Calculated properties

At the DFT-r2SCAN level, the Va_Li^{0} defect in Li3TaO4 (P2/c, no. 13) (Wyckoff 2e, x = 0, y = 0.11, z = 0.25, lithium-rich growth conditions) shows an unrelaxed formation energy E_f of 5.69 eV. According to r2SCAN+rVV10, the Va_W^{0} defect in 2H-WTe2 (P63/mmc, no. 194) (tungsten-rich environment) has an unrelaxed formation energy E_f of 3.60 eV and a change in total magnetic moment of 4 μ_B. At the DFT-r2SCAN level, the Va_Zr^{0} defect in HfZrO4 (P-4m2, no. 115) (zirconium-rich environment) shows an unrelaxed formation energy E_f of 18.21 eV and a change in total magnetic moment of 2 μ_B. According to DFT-r2SCAN, a neutral Rb vacancy in RbGe3TaO9 (P-6c2) (Rb-rich) has an unrelaxed formation energy E_f of 6.56 eV and a change in total magnetic moment of 1 μ_B. At the r2SCAN+rVV10 level, a neutral S vacancy in 1T-PtS2 (P-3m1) (S-rich) shows an unrelaxed formation energy E_f of 2.22 eV and a change in total magnetic moment of 0.0 μ_B. At the DFT-r2SCAN level, the Va_Hf^{0} defect in OI-HfO2 (hafnium-rich environment) shows an unrelaxed formation energy E_f of 18.82 eV and a change in total magnetic moment of 2 μ_B. At the DFT-r2SCAN level, a neutral O vacancy in CuPdP2O7 (C2/c) (site 8f at 0.12 0.16 0.4, O-rich) shows an unrelaxed formation energy E_f of 4.60 eV and a change in total magnetic moment of 0.0 μ_B. At the DFT-r2SCAN level, a neutral F vacancy in Zn3Sb4O6F6 (I-43m) (F-rich) shows an unrelaxed formation energy E_f of 5.47 eV and a change in total magnetic moment of 0.9 μ_B.